Simulation summary

VPt2Se4Te2 (C2/m) by DFT (LDA) (remark: doubtful: it includes the strain energy of another functional's geometry) -> formation energy -0.35 eV/atom
LuTa2Ru3 (P4/mmm) by DFT-PBEsol -> formation energy -0.42 eV/atom
LaYSbSe (P2/m) by AM05 (remark: doubtful: it includes the strain energy of another functional's geometry) -> formation energy -1.51 eV/atom
Ag3CuSr2Te4 (C222) by optPBE-vdW -> formation energy -0.66 eV/atom